Formula  Case  Theory  Remark  Bond dissociation energy D_0 [eV]
the gas-phase dissociation Mg(NCO)2 → Mg(NCO) + NCO  -  PBE0-D3(BJ)//ωB97X-D3(BJ)  not checked against measurements  4.59
gas-phase dissociation Hf(MeCp)Me → HfMe + MeCp  -  ωB97M-V//ωB97X-D3(BJ)  not checked against measurements; spin-contaminated  4.30
gas-phase dissociation Cu(NEt2) → Cu + NEt2  -  r²SCAN-D4//ωB97X-D3(BJ)  not checked against measurements  2.00
cleavage of the TaH–O bond in gas-phase Ta(O)H  -  B2GP-PLYP-D3(BJ)//ωB97X-D3(BJ)  not checked against measurements; includes a large, rough spin-orbit shift; a ground state's spin is unsure  8.17
gas-phase dissociation Rh(C4H6) → Rh + 1,3-C4H6  ligand: butadiene  PBE0-D3(BJ)//ωB97X-D3(BJ)  not checked against measurements; a ground state's spin is unsure; an atom's spin-orbit lowering may be too small  2.04
the gas-phase dissociation Mo(NH2)3 → Mo(NH2)2 + NH2  -  PBE0-D3(BJ)//ωB97X-D3(BJ)  not checked against measurements  3.52
the gas-phase dissociation Zr(iPr)(OMe)3 → Zr(iPr)(OMe)2 + OCH3  -  B2GP-PLYP-D3(BJ)//ωB97X-D3(BJ)  not checked against measurements  5.17
gas-phase dissociation InH2(tBu) → InH(tBu) + H  -  CCSD(T)//ωB97X-D3(BJ)  not checked against measurements  2.95
gas-phase dissociation Ta(NMe2)2 → Ta(NMe2) + NMe2  -  ωB97M-V//ωB97X-D3(BJ)  not checked against measurements  3.87
the gas-phase dissociation Se(NEtMe)(OH) → Se(OH) + NEtMe  -  ωB97M-V//ωB97X-D3(BJ)  not checked against measurements  2.19
the gas-phase dissociation TaH2Cl2 → TaH2Cl + Cl  -  CCSD(T)//ωB97X-D3(BJ)  not checked against measurements  5.02
the gas-phase dissociation GeH2(OMe2) → GeH(OMe2) + H  -  CCSD(T)//ωB97X-D3(BJ)  not checked against measurements  3.03
the gas-phase dissociation Rh(EtCp)(C2H4) → Rh(C2H4) + EtCp  -  r²SCAN-D4//ωB97X-D3(BJ)  not checked against measurements  3.29
cleavage of the SiBr2–F bond in gas-phase SiFBr2  -  CCSD(T)//ωB97X-D3(BJ)  not checked against measurements  4.63
the gas-phase dissociation InMe2F → InMeF + CH3  -  r²SCAN-D4//ωB97X-D3(BJ)  not checked against measurements  2.37
gas-phase dissociation MoCpH(CO)3 → MoCpH(CO)2 + CO  -  B2GP-PLYP-D3(BJ)//ωB97X-D3(BJ)  not checked against measurements; a ground state's spin is unsure  2.35
bond scission in a free MoBr(CO)4 molecule to form MoBr(CO)3 and CO  -  B2GP-PLYP-D3(BJ)//ωB97X-D3(BJ)  not checked against measurements  1.12
bond scission in a free Ca(OH)2 molecule to form Ca(OH) and OH  -  PBE0-D3(BJ)//ωB97X-D3(BJ)  not checked against measurements  4.43
the gas-phase dissociation AlCl2(NH2) → AlCl(NH2) + Cl  -  r²SCAN-D4//ωB97X-D3(BJ)  not checked against measurements  5.01
cleavage of the MoHF3–H bond in gas-phase MoH2F3  -  PBE0-D3(BJ)//ωB97X-D3(BJ)  not checked against measurements  1.67
the gas-phase dissociation IrBr(CO) → Ir(CO) + Br  -  CCSD(T)//ωB97X-D3(BJ)  not checked against measurements  2.76
the gas-phase dissociation Cu(NMe2) → Cu + NMe2  -  r²SCAN-D4//ωB97X-D3(BJ)  not checked against measurements  1.90
gas-phase dissociation Ir(OMe) → Ir + OCH3  -  PBE0-D3(BJ)//ωB97X-D3(BJ)  not checked against measurements  2.67
bond scission in a free Sn(O2CH)2 molecule to form Sn(O2CH) and O2CH  -  ωB97M-V//ωB97X-D3(BJ)  not checked against measurements  4.31